DFT results

| Crystal | Symmetry | Case | Functional | Result |
|---|---|---|---|---|
| titanium vanadium germanide TiVGe | Ima2 | - | PBEsol+DMFT | maximum dynamically screened moment of a d shell in the paramagnetic state 0.348 μ_B; max. instantaneous d moment 1.981 μ_B; quasiparticle mass enhancement factor m*/m_b 1.321 |
| Heusler FeCo2Ge | Fm-3m | +0.8% uniaxial strain along [111] | PBEsol+DMFT | maximum dynamically screened moment of a d shell in the paramagnetic state 2.576 μ_B; max. instantaneous d moment 2.763 μ_B |